DFT results

rev-vdW-DF2 gives Ni3Mg2As (R-3m) a density of states N(E) averaged over approximately E_F ± 0.2 eV of 0.543 states/eV per atom.
r2SCAN gives AlAgZr2 (Pmmm) a density of states N(E) averaged over approximately E_F ± 0.2 eV of 0.809 states/eV per atom, a ⟨v_F⟩ of 4.168 10⁵ m/s and a bulk resistivity × MFP, directional mean of 10.01 10⁻¹⁶ Ω m².
LDA gives Au6Pd (P4/mmm) a density of states N(E) averaged over approximately E_F ± 0.2 eV of 0.310 states/eV per atom.
v2-sregTM predicts that Rh2CuAl (P4/mmm) has a density of states N(E) averaged over approximately E_F ± 0.2 eV of 0.979 states/eV per atom and a ⟨v_F⟩ of 2.864 10⁵ m/s.
PBEsol gives Ti3Mo (Immm) (on the lattice of V3Mo) a density of states N(E) averaged over approximately E_F ± 0.2 eV of 1.268 states/eV per atom, a ⟨v_F⟩ of 3.263 10⁵ m/s, a Drude ħω_p (rms average over x, y and z) of 6.049 eV and a bulk resistivity × MFP, directional mean of 5.515 10⁻¹⁶ Ω m².
LDA predicts that CdCuSi (F-43m) has a density of states N(E) averaged over approximately E_F ± 0.2 eV of 0.317 states/eV per atom and a ⟨v_F⟩ of 10.54 10⁵ m/s.
MS-B86bl gives Cu3WAs2 (P-4m2) a density of states N(E) averaged over approximately E_F ± 0.2 eV of 0.295 states/eV per atom.
PBEsol gives Cu4LaCa (Imm2) (using the CaLaAu4 cell parameters) a density of states N(E) averaged over approximately E_F ± 0.2 eV of 0.593 states/eV per atom.
HSE12 predicts that PdNi2InSb (P3m1) (at 10 GPa) has a density of states N(E) averaged over approximately E_F ± 0.2 eV of 0.320 states/eV per atom.
HSE06 gives In3Pd2 (P-3m1) (-2.4% (0001) biaxial strain, out-of-plane dimension fixed) a density of states N(E) averaged over approximately E_F ± 0.2 eV of 0.226 states/eV per atom.
HSE06 predicts that Al (P6/mmm) has a density of states N(E) averaged over approximately E_F ± 0.2 eV of 0.404 states/eV per atom and a ⟨v_F⟩ of 14.85 10⁵ m/s.
HSE06 gives Al4NAs3 (Amm2) (remark: doubtful: the average over energy may be far from the value at the Fermi level itself, and can even change the other way) a density of states N(E) averaged over approximately E_F ± 0.2 eV of 0.036 states/eV per atom.
BLYP gives tetragonal Pt2Si a density of states N(E) averaged over approximately E_F ± 0.2 eV of 0.253 states/eV per atom and a ⟨v_F⟩ of 10.75 10⁵ m/s.
LDA predicts that AlCu2Pt (P4/mmm) (using the NiCu2Al cell parameters) has a density of states N(E) averaged over approximately E_F ± 0.2 eV of 0.364 states/eV per atom and a ⟨v_F⟩ of 6.571 10⁵ m/s.
r2SCAN+SOC predicts that Au4SbPBi2 (I-4) has a density of states N(E) averaged over approximately E_F ± 0.2 eV of 0.387 states/eV per atom.
HISS predicts that Ru2CuAl (Fm-3m) has a density of states N(E) averaged over approximately E_F ± 0.2 eV of 0.974 states/eV per atom and a ⟨v_F⟩ of 4.065 10⁵ m/s.
r2SCAN predicts that In3AuBa (I4mm) (+1% equibiaxial strain in (110)) has a density of states N(E) averaged over approximately E_F ± 0.2 eV of 0.379 states/eV per atom, a strain energy E_s of 1.477 meV atom⁻¹ and an average in-plane stress (σ_xx + σ_yy)/2 (tensile > 0) of 0.799 GPa.
r2SCAN gives Pt2Mo3Ta3 (R32) a density of states N(E) averaged over approximately E_F ± 0.2 eV of 0.940 states/eV per atom.
MS-B86bl gives Ru2Si (Fm-3m) a density of states N(E) averaged over approximately E_F ± 0.2 eV of 1.108 states/eV per atom, a ⟨v_F⟩ of 5.046 10⁵ m/s, a Drude ħω_p (rms average over x, y and z) of 7.774 eV and a bulk resistivity × MFP, directional mean of 4.883 10⁻¹⁶ Ω m².
PBEsol predicts that Cu2RuCa (R3m) has a density of states N(E) averaged over approximately E_F ± 0.2 eV of 0.731 states/eV per atom, a ⟨v_F⟩ of 2.389 10⁵ m/s, a Voigt–Reuss–Hill shear modulus of 33.47 GPa, a VRH Young's modulus of 87.66 GPa, an elastic stiffness c11 of 204.0 GPa and an elastic stiffness c12 of 85.15 GPa.
r2SCAN predicts that IrO2 (P42/mnm) (+3.38% shear, axes [100] and [001]) has a density of states N(E) averaged over approximately E_F ± 0.2 eV of 0.481 states/eV per atom, a strain energy E_s of 4.404 meV atom⁻¹ and a shear stress τ of 3.937 GPa.
LDA gives Al4NSb3 (I-42m) ([110] axis strained uniaxially by +4.5%) a density of states N(E) averaged over approximately E_F ± 0.2 eV of 0.093 states/eV per atom, a strain energy E_s of 12.89 meV atom⁻¹ and a longitudinal stress in uniaxial tension (+) or compression (−) of 3.846 GPa.
HISS gives CoHfSrAs2 (I-4m2) a density of states N(E) averaged over approximately E_F ± 0.2 eV of 0.209 states/eV per atom, a spin polarization near E_F of 35.68 % and a largest atomic spin magnetic moment of 2.077 Bohr magnetons.
HSE06 predicts that ZnPt2ScSr (I-4m2) has a density of states N(E) averaged over approximately E_F ± 0.2 eV of 0.424 states/eV per atom.
HSE06 gives Ti2Mo3WC3 (P3m1) a density of states N(E) averaged over approximately E_F ± 0.2 eV of 0.407 states/eV per atom.
WC predicts that NiCoZr2 (P21/m) (at a pressure of 4 GPa) has a density of states N(E) averaged over approximately E_F ± 0.2 eV of 0.818 states/eV per atom.
r2SCAN+SOC predicts that NiAs-type SnIr (at a pressure of 1.5 GPa) has a density of states N(E) averaged over approximately E_F ± 0.2 eV of 0.429 states/eV per atom and a ⟨v_F⟩ of 6.954 10⁵ m/s.
AM05 gives Al5CuRu4 (P4/mmm) a density of states N(E) averaged over approximately E_F ± 0.2 eV of 0.593 states/eV per atom.
TM predicts that HfGe (Fm-3m) has a density of states N(E) averaged over approximately E_F ± 0.2 eV of 0.259 states/eV per atom and a ⟨v_F⟩ of 5.074 10⁵ m/s.
r2SCAN+SOC gives PbTi5 (Cmmm) a density of states N(E) averaged over approximately E_F ± 0.2 eV of 1.136 states/eV per atom.
PBEsol gives Mg4Pt3AuGa2 (C2) (+3% biaxial strain in the (001) plane, other dimensions held) a density of states N(E) averaged over approximately E_F ± 0.2 eV of 0.320 states/eV per atom, a strain energy E_s of 23.15 meV atom⁻¹ and an average in-plane stress (σ_xx + σ_yy)/2 (tensile > 0) of 6.499 GPa.
r2SCAN predicts that ZnNb2C (P63/mmc) (+2% equibiaxial strain in (10-10)) has a density of states N(E) averaged over approximately E_F ± 0.2 eV of 0.321 states/eV per atom, a strain energy E_s of 10.22 meV atom⁻¹ and an average in-plane stress (σ_xx + σ_yy)/2 (tensile > 0) of 5.717 GPa.